| Compound | Symmetry | Case | Theory | Result |
|---|---|---|---|---|
| orthorhombic MgSiO<sub>3</sub> | Pbcn, #60 | nitrogen interstitial defect (N<sub>i</sub>) | r2SCAN, against HSE06's band edges | donor depth below E<sub>c</sub> 4.61 eV; E<sub>A</sub> − E<sub>V</sub> 3.34 eV; deepest defect level measured from the nearest band edge 3.29 eV |
| tetragonal Ag<sub>3</sub>InGa<sub>2</sub>Se<sub>6</sub> | I-4, #82 | chlorine interstitial defect (Cl<sub>i</sub>) | r2SCAN+rVV10, against HSE06's band edges | donor depth below E<sub>c</sub> 0.64 eV; E<sub>A</sub> − E<sub>V</sub> 0.63 eV; deepest defect level measured from the nearest band edge 0.63 eV |
| monoclinic AgZnInSe<sub>3</sub> | Cm, #8 | carbon at the silver position (C<sub>Ag</sub>) | r2SCAN+rVV10, against HSE06's band edges | donor depth below E<sub>c</sub> 0.75 eV; deepest defect level measured from the nearest band edge 0.20 eV |
| sillenite Bi<sub>12</sub>SiO<sub>20</sub> | - | gallium at the silicon position (Ga<sub>Si</sub>) | r2SCAN, against HSE06's band edges | donor depth below E<sub>c</sub> 3.35 eV; E<sub>A</sub> − E<sub>V</sub> 0.42 eV; deepest defect level measured from the nearest band edge 0.42 eV |
| monoclinic Cu<sub>2</sub>CdGeSe<sub>2</sub>S<sub>2</sub> | C2, #5 | vanadium at the germanium position | r2SCAN, against HSE06's band edges | donor depth below E<sub>c</sub> 0.82 eV; E<sub>A</sub> − E<sub>V</sub> 0.92 eV; deepest defect level measured from the nearest band edge 0.38 eV |
| monoclinic Bi<sub>14</sub>O<sub>20</sub>(SO<sub>4</sub>) | Cm, #8 | beryllium at the bismuth position (Be<sub>Bi</sub>) | r2SCAN, against HSE06's band edges | donor depth below E<sub>c</sub> 2.80 eV; E<sub>A</sub> − E<sub>V</sub> 1.13 eV; deepest defect level measured from the nearest band edge 1.13 eV |
| monoclinic ordered Na<sub>1.5</sub>Li<sub>0.5</sub>HfS<sub>3</sub> | C2/m, #12 | carbon at the sulfur position (C<sub>S</sub>) | r2SCAN, against HSE06's band edges | donor depth below E<sub>c</sub> 1.21 eV; E<sub>A</sub> − E<sub>V</sub> 1.77 eV; deepest defect level measured from the nearest band edge 1.21 eV |
| monoclinic SrBi<sub>2</sub>O<sub>4</sub> | C2/m, #12 | iron at the bismuth position (Fe<sub>Bi</sub>) | r2SCAN+rVV10, against HSE06's band edges | donor depth below E<sub>c</sub> 2.29 eV; E<sub>A</sub> − E<sub>V</sub> 2.60 eV; deepest defect level measured from the nearest band edge 1.44 eV; defect luminescence band maximum 1.41 eV; classical capture barrier 0.57 eV |
| ferroelectric orthorhombic ZrO<sub>2</sub> | - | titanium at the zirconium position (Ti<sub>Zr</sub>) | r2SCAN, against HSE06's band edges | donor depth below E<sub>c</sub> 4.61 eV; E<sub>A</sub> − E<sub>V</sub> 4.01 eV; deepest defect level measured from the nearest band edge 1.48 eV; defect luminescence band maximum 3.12 eV; classical capture barrier 2.71 eV |
| tetragonal CaSiP<sub>2</sub> | P4<sub>1</sub>2<sub>1</sub>2, #92 | iron at the silicon position (Fe<sub>Si</sub>) | r2SCAN, against HSE06's band edges | donor depth below E<sub>c</sub> 1.46 eV; E<sub>A</sub> − E<sub>V</sub> 0.91 eV; deepest defect level measured from the nearest band edge 0.81 eV |
| SiB3 | Imma | interstitial Fe | r2SCAN, against HSE06's band edges | donor depth below E<sub>c</sub> 0.45 eV; deepest defect level measured from the nearest band edge 0.63 eV |
| orthorhombic ordered W<sub>0.5</sub>Mo<sub>0.5</sub>O<sub>3</sub> | Amm2, #38 | zirconium at the molybdenum position (Zr<sub>Mo</sub>) | r2SCAN, against HSE06's band edges | donor depth below E<sub>c</sub> 1.41 eV; E<sub>A</sub> − E<sub>V</sub> 1.32 eV; deepest defect level measured from the nearest band edge 1.32 eV |
| monoclinic Mg<sub>5</sub>CdS<sub>6</sub> | C2/m, #12 | cadmium vacancy (V<sub>Cd</sub>) | r2SCAN, against HSE06's band edges | donor depth below E<sub>c</sub> 2.44 eV; E<sub>A</sub> − E<sub>V</sub> 0.63 eV |
| corundum-type Mg<sub>4</sub>Ta<sub>2</sub>O<sub>9</sub> | - | iron interstitial defect (Fe<sub>i</sub>) | r2SCAN, against HSE06's band edges | donor depth below E<sub>c</sub> 0.85 eV; deepest defect level measured from the nearest band edge 2.30 eV |
| monoclinic Cu<sub>2</sub>ZnGeTeS<sub>3</sub> | Cm, #8 | nickel at the copper position (Ni<sub>Cu</sub>) | r2SCAN, against HSE06's band edges | donor depth below E<sub>c</sub> 0.78 eV; deepest defect level measured from the nearest band edge 0.36 eV; classical capture barrier 0.70 eV; peak position of the acceptor luminescence band 0.63 eV |
| monoclinic ordered CuInTe<sub>1.5</sub>S<sub>0.5</sub> | C2, #5 | zinc interstitial defect (Zn<sub>i</sub>) | r2SCAN+rVV10, against HSE06's band edges | donor depth below E<sub>c</sub> 0.44 eV; deepest defect level measured from the nearest band edge 0.44 eV |